DFT results

CdThF6 [P-6m2] by r2SCAN → net magnetization 0.0 μB per atom